one adsorbed Mn atom on an Rh(111) substrate
functional: GGA-PBEsol
remark: the same calculation in r2SCAN+rVV10 missed its lab check on barriers
hopping barrier along the easiest diffusion direction: 0.140 eV

one adsorbed Rh atom on an Pt(111) substrate
functional: GGA-PBEsol
remark: the same calculation in r2SCAN+rVV10 missed its lab check on barriers
hopping barrier along the easiest diffusion direction: 0.247 eV

one adsorbed Au atom on an W(100) substrate
functional: RPBE
remark: the same calculation in r2SCAN+rVV10 missed its lab check on barriers
hopping barrier along the easiest diffusion direction: 0.250 eV
hopping barrier in the direction with the second-lowest diffusion barrier: 0.385 eV

single Ag adatom on Cu(111) with both in-plane lattice constants reduced by 1.5%
functional: RPBE
remark: not checked against measurements
hopping barrier along the easiest diffusion direction: 0.033 eV

a single S adatom on Mo(211)
functional: r²SCAN+rVV10
remark: this method missed its lab check on barriers; the slab's magnetism may be an artefact
hopping barrier along the easiest diffusion direction: 0.321 eV
hopping barrier in the direction with the second-lowest diffusion barrier: 0.375 eV